With r2SCAN + a Boltzmann size-effect model, we obtain for L10 TiAl ((101) surface orientation, [010] transport direction, no grain boundaries, purely diffuse surface scattering) (remark: not checked against measurements; its bulk resistivity comes from a calculation that missed its lab check) a ρ_film (5 nm, 295 K) of 21.4 μΩ cm, a ρ_film (10 nm, 295 K) of 17.8 μΩ cm and a ρ_film (20 nm, 295 K) of 15.9 μΩ cm. With r2SCAN+rVV10, we obtain for one CO2 molecule in organosilicate glass (SiCOH) with one methyl group to each Si (modelled as Si22C22O33H66) (at one cell's lowest site, centred 2.13 Å from the nearest atom of the undisturbed glass, closest contact C to H 2.56 Å, at rest) (remark: the glass is a bond-switching model) a total Bader charge of the molecule of -0.04 e, a maximum bond length in the molecule of 1.170 angstrom, a displacement of the most displaced atom of the amorphous host of 0.81 angstrom and a distortion energy of the glass matrix of 0.08 eV. Calculations on an O atom (bonded to 1 In, 2 Ga and 1 Zn; 3.40 Å from the defect) at an O vacancy holding two H (charge 0; as two H on metals; the missing O was bonded to 2 In, 1 Ga and 1 Zn; nearest metals Zn at 1.9 Å, In at 2.2 Å, Ga at 2.3 Å, In at 2.6 Å and Zn at 3.1 Å) in amorphous In-Ga-Zn oxide (In:Ga:Zn = 2:1:2) with LAK on r2SCAN geometries (remark: such values missed their lab check; a learned potential made the glass; includes a lasting rearrangement of the glass) yield a ¹⁷O NMR quadrupolar coupling parameter C_Q of -3.28 MHz. Calculations on MoOF4_ads + AlH2_ads → MoOF3_ads + AlH2F_ads over Mo(110) with rev-vdW-DF2 yield a Mo-F bond length in the transition state (breaking bond) of 2.24 angstrom, a length of the forming F-Al bond in the transition state of 2.52 angstrom, a magnitude of the TS imaginary frequency with the slab atoms held fixed of 89 cm⁻¹, a Bader charge on the adsorbate in the transition state (net) of -1.92 e and a zero-point energy contribution to the forward activation barrier of -0.01 eV. With r2SCAN on r2SCAN+rVV10 geometries, we obtain for a C atom (bonded to O and 2 C) of intact adsorbed hexafluoroacetylacetone (enol) on Ru(0001) with one hcp-bound O atom per four top-layer Ru atoms (2×2 periodicity) (areal coverage of 0.99 per square nanometer) a ground-state Bader charge of C of 0.58 e, a Q_Bader of C (final state, incl. core-hole charge) of -0.50 e and a gain in QTAIM electron population of the adsorbate due to the core hole (exaggerates the charge transfer) of 0.80. Calculations on one Se atom on pristine 2D SiO2 (freestanding hexagonal bilayer) (at the top of the permeation barrier) with r2SCAN+rVV10 yield a host-sheet strain energy E_strain of 0.20 eV and a net spin magnetic moment μ_s of 2 Bohr magnetons. With HISS, we obtain for Al replacing Ga, with added F, close to the interface of the a-SiO2/a-InGaZnO4 heterostructure, model no. 2 (2.3 Å into the a-InGaZnO4 from interface 1) (remark: one site in one model; shallow levels aren't counted; the passivant doesn't stay bonded at the defect; includes a wider rearrangement of the stack; its depth differs with its charge) a stable charge state q at E_F = E_V (amorphous InGaZnO4) of 2 e and a thermodynamically stable charge state for E_F at the a-InGaZnO4 CBM of -1 e. With PBE0-D3(BJ)//ωB97X-D3(BJ), we obtain for the gas-phase dissociative electron attachment e⁻ + MoO2Cl2(OMe2) → MoOCl2(OMe2) + O⁻ (remark: not checked against measurements) an E_th (thermochemical, 0 K) of 4.09 eV. With DFT (r2SCAN), we obtain for a Zn atom (bonded to 4 O; 3.10 Å from the defect) at an O vacancy holding one H (charge -1; as H on metal; the missing O was bonded to 2 In and 2 Zn; nearest metals Zn at 1.8 Å, In at 2.0 Å, In at 2.3 Å, Zn at 2.4 Å and Zn at 3.3 Å) in amorphous indium zinc oxide with an atomic In:Zn ratio of 1:3 (remark: such values missed their lab check; a learned potential made the glass; it may ionize in a larger cell; metals trap two of the electrons, and in HSE06 such forms are almost never as stable as charge +1) a QCC C_Q for Zn-67 of 17.3 MHz and a quadrupole asymmetry parameter η of 0.73. Calculations on the band of the umbrella of CH3 bonded to Si (one mode per cell) at the reacting site after the step SiH3CH3(g) → SiH2CH3* + H* (at an adatom and the nearest rest atom (bare Si and bare Si)) on clean Si(111)-2×2 with adatoms (simulation cell of 1.5 nm²) with rev-vdW-DF2 (remark: the product may have lower forms) yield a ν̃_harm of 1232 cm⁻¹. Calculations on one magnesium atom incorporated on the titanium sublattice of C54-type TiSi2 at 1.0 Å below the silicon-terminated (111) face (lattice constants ordered a < b < c) with rev-vdW-DF2 (remark: the clean surface is partly reconstructed) yield a vertical position of Mg above the clean surface's outermost atoms of -0.68 angstrom, an off-center displacement of Mg of 0.31 angstrom, a minimum Mg–Si interatomic distance of 2.58 angstrom, a Mg Bader charge of 1.49 e and a greatest distance moved by a host atom of 0.39 angstrom. Calculations on one Sn atom on free-standing pristine monolayer 1T-PtSe2 (where it lands, in a periodic sheet of 48 atoms) with HSE06+rVV10 on r2SCAN+rVV10 geometries yield a HOMO energy relative to the vacuum level on the atom's side of -4.95 eV and an ε_LUMO relative to E_vac on the atom's side of -4.21 eV.